Simulation summary

## TaSn3S5Se3 (Pm)
rVV10 results
remark: without LO-TO splitting
highest phonon wavenumber at q = 0 (without LO–TO splitting): 342 cm⁻¹